Calculations on a single Hf adatom on Au(111) with r2SCAN+rVV10 (remark: the adatom is metastable, as it's lower once it enters or rearranges the surface) yield a nearest Au neighbor distance at the minimum-energy binding site of 2.52 Å, a Δz from the clean surface's topmost atom, at the most stable binding site of 1.64 Å, a Bader charge in the most favourable adsorption site of 1.60 e and an abs(m_s) of the adatom from Hirshfeld partitioning, lowest-energy adsorption site of 0.00 μ_B.